Computed values

When the HCOOH + O → HCOO + OH reaction with all species adsorbed on Ru(0001) is calculated with r²SCAN+rVV10//rev-vdW-DF2 (remark: not checked against measurements), the reaction energy (each species adsorbed separately) is -0.42 eV.